Simulation summary

Sc2V [P-6m2] by DFT-r2SCAN => magnetic moment 0.31 μB per atom
TiPtSi2 [Pm], +3% axial strain in the [100] direction by DFT-PBEsol => DOS near E_F (about ±0.4 eV) 0.630 states/eV per atom, ΔE vs. the undeformed cell 5.518 meV atom⁻¹, uniaxial stress (tension positive) 3.645 GPa